First-principles data

* bare monoclinic HfO2(-111), surface Hf atom (bonded to 6 O, and to Xe of the adsorbate; 1.2 Å below the adsorbate-free surface's top heavy atom) beside reacted XeF2 (split into Xe (on Hf) and 2 × F (on Hf)), coverage 0.76 per nm²: PBEsol ΔSCF on r²SCAN+rVV10 geometries (remark: its lab check passed, but had no case like this; its calibration, in a metal, may not carry over; other products may be lower; less sure for a transition metal in a compound) Hf 4f7/2 XPS binding energy referred to the vacuum level of the surface before adsorption and calibrated to a single measured peak 21.42 eV
* α-cristobalite SiO2(101) surface with 4.9 single silanol groups per nm², Hf atom (in Cl3H2HfO3Zr; bonded to 2 O and 3 Cl) of the adsorbed product of the step Zr-O-H* + HfCl4 → Zr-O-HfCl3* + HCl (earlier: ZrCl4 binds at O-H and loses Cl as HCl, then H2O replaces the grafted group's Cl with OH, releasing HCl (three times)), coverage 0.61 per nm²: r²SCAN ΔSCF on r²SCAN+rVV10 geometries (remark: its lab check passed, but had no case like this; its calibration, in a metal, may not carry over; the product may have lower forms; less sure for a transition metal in a compound) Hf 4f7/2 XPS binding energy referred to the vacuum level of the surface before adsorption and calibrated to a single measured peak 23.01 eV